Calculated properties

| crystal | space group | theory | ΔH<sub>mix</sub> relative to Ga<sub>8</sub>NAs<sub>7</sub> (R3) and In<sub>8</sub>NAs<sub>7</sub> (R3) [meV atom⁻¹] |
|---|---|---|---|
| In<sub>5</sub>Ga<sub>3</sub>NAs<sub>7</sub> | R3, #146 | GGA-PBEsol | 40.82 |